Si: silicon with 2 B and 1 N added, and 2 Si removed, in charge state −1, structure 1de0ff / r²SCAN / total energy change from the initial state: -0.65 eV
Al2O3: α-Al2O3 with 1 Hf and 1 Mg added, and 3 Al removed, in charge state −1, structure ec9b35 / PBEsol / total energy change from the initial state: -0.46 eV